DFT results

Compound, Functional, Remark, Adsorption energy referenced to the isolated gas-phase atom (negative if bound) [eV]
a single Ru adatom on Cu(111) with Pb in a quarter of its top layer, GGA-PBEsol, "the same calculation in r2SCAN+rVV10 missed its lab check on metal adatoms; the adatom is metastable, as it's lower once it enters or rearranges the surface; functionals disagree on its spin; the added element's arrangement is assumed", -4.991
one Mo adatom on Mo(110) with substitutional Zr at x = 0.25 in the first atomic layer, RPBE, the same calculation in r2SCAN+rVV10 missed its lab check on metal adatoms; the added element's arrangement is assumed, -4.780
single Mo adatom on Ru(0001) with Ni in a quarter of its top layer, RPBE, the same calculation in r2SCAN+rVV10 missed its lab check on metal adatoms; the added element's arrangement is assumed, -4.817